DFT results

[DFT (PBEsol)] Mo7V in No. 123, Ta-for-vanadium substitution, on 1 of 4 sublattice sites: density of states within about 0.4 eV of the Fermi energy = 0.559 states/eV per atom
[BLYP] Al2Se3 in Imm2, (110) surface, 14.5 Å film: electron affinity (EA) = 3.53 eV
[DFT (PBEsol)] AgLuCs2Cl6 in No. 225, neutral Cl vacancy, 40-atom supercell, referenced to the pure elements: ΔEf = 3.75 eV
[DSH] ordered W0.25Mo0.75S1.5Te0.5 in No. 6: calculated largest gap near EF = 1.283 eV, calculated energy gap between occupied and unoccupied states = 1.283 eV